Calculated properties

Ge(001)-(2×1):H surface, apart from the reacting sites, reaction Si(SiH3)4(g) → Si(SiH3)3* + SiH3* (dissociative adsorption) at the two atoms of one dimer (bare Ge and bare Ge), 2.56 nm² cell | r2SCAN+rVV10 | shorter of the two new Si-Ge bond distances in the product 2.39 Å | final-state Si–Ge bond length (longer of the two bonds formed) 2.39 Å
antimonselite (Sb₂Se₃), Al-for-Sb substitution (AlSb), on the 4c site with 5 Se neighbours at a mean 2.84 Å, in the growth that favours it most, with chemical potentials relative to the elements of -2.1 eV for Al and -0.35 eV for Sb | r2SCAN+rVV10 with HSE06 band edges (remark: not checked against measurements) | energy of formation for net charge 0 with the electron chemical potential at the VBM 0.56 eV | formation energy ΔEf with the Fermi level at the center of the bandgap 0.56 eV
In-Ga-O in the amorphous phase (In:Ga at. ratio 2:1), O atom (bonded to 3 In and 1 Ga at 1.89 to 2.46 Å), defect-free, quenched sample 4 | HSE06 on r2SCAN geometries (remark: such values missed their lab check; a learned potential made the glass) | ¹⁷O NMR quadrupolar coupling parameter C_Q 3.08 MHz
4H-SiC, defect pair of a C-on-Si antisite and an Al-for-Si substitution (CSi–AlSi), 4H polytype, charge 0, spin 1/2, on the quasi-cubic site of Si and the quasi-cubic site of Si, about C1 symmetry, nucleus: C with 4 C at 1.59 to 1.68 Å, part of the defect, 1.59 Å from the atom with the most spin | DD-PBE0 on HSE06 geometries | isotropic ¹³C hyperfine coupling constant -14.7 MHz | dipolar ¹³C hyperfine coupling constant T (A∥ = a_iso + 2T) 1.17 MHz | spin-up minus spin-down electron count in the atom's Voronoi cell 0.000 electrons
gaseous Ta(O)H, name: hydridooxotantalum | B2GP-PLYP-D3(BJ)//ωB97X-D3(BJ) (remark: not checked against measurements; a ground state's spin is unsure; spin-contaminated; lacks much of the ion's spin-orbit lowering) | EA_ad 1.21 eV
reaction Ru(C2H5)(Cp)* → Ru(C2H5)* + (Cp)* on Ru(10-15) | harmonic transition-state theory on RPBE//rev-vdW-DF2 (remark: an adsorbate's ring lies on the surface, and has nearly left its metal) | log₁₀ of the forward rate constant kf (s⁻¹) at 200 °C 11.3 | log₁₀ of the forward rate constant kf (s⁻¹) at 300 °C 11.6 | log₁₀ of the forward rate constant kf (s⁻¹) at 400 °C 11.9
bixbyite Y₂O₃, defect pair of the H interstitial and a Si-for-Y substitution (Hᵢ–Si_Y), charge +1, spin 1/2, on the Y site with 6 O at a mean 2.28 Å, about C1 symmetry, nucleus: O with 1 Si at 1.67 Å and 3 Y at 2.34 to 2.63 Å, 1.67 Å from the atom with the most spin | hybrid DFT (HSE06) (remark: this charge is never the stable one) | smallest-magnitude principal value of the ¹⁷O hyperfine tensor -52.5 MHz | ¹⁷O principal hyperfine coupling constant (middle by magnitude) -53.3 MHz | ¹⁷O A-tensor eigenvalue of largest magnitude -89.9 MHz | core-polarization contribution to the ¹⁷O isotropic hyperfine coupling constant 9.01 MHz
gaseous In(C7H14NOS)3 (C7H14NOS has SMILES CC(C)N(C(=O)[S-])C(C)C), from the crystal with space group P-1, 2 formula units per primitive cell | rev-vdW-DF2 | lowest normal-mode frequency (harmonic) 10 cm⁻¹
interstitial H near the interface of Al2O3 on In-terminated InAs(001), 1.0 Å into the InAs from interface 2, the lower cation-terminated (001) face of InAs against Al2O3, bonded to 1 O at charge +1, bonded to 1 In at charge -1, Fermi level at the VBM of InAs, against H2 molecules | DFT (r2SCAN) (remark: one site in one model; not converged with the cell's size; not checked against measurements) | formation energy, charge state +1 -1.04 eV
hexagonal La₂O₃ (P-3m1, trigonal), Ge-for-La substitution (GeLa), net spin 1 μB at charge 0 and 0 μB at charge -1, in a metastable form at charge -1 | DD-r2SCAN + one-dimensional multiphonon theory with HSE06 coupling (remark: one charge is never the lowest (negative U); one vibration describes it poorly; the host also self-traps holes; other routes probably dominate; such values missed their lab check badly, and real capture can be far faster) | direct multiphonon-emission cross section for valence-band hole capture at 300 K, q = -1 3.4e-22 cm²
single-layer GaInS₂Se with the α-In₂Se₃ structure, layer sequence S–Ga–Se–In–S from the bottom, the polar form is the one with its fourfold metal below, in a form with sixfold metals and the middle anion centred (AbCaB), on its own relaxed lattice | DFT (PBEsol) (remark: not checked against measurements) | ΔE_tot w.r.t. the polar polymorph 205.79 meV per 5-atom cell
the gas-phase protolysis RuCl4 + HCOOH → Ru(HCOO)Cl3 + HCl | ωB97X-D3(BJ) (ωB97X-V for some structures) (remark: a ground state's spin is unsure) | entropy change of the reaction at 298 K and 1 bar -13.8 J/(mol K) | change in zero-point energy on reaction -9.7 kJ mol⁻¹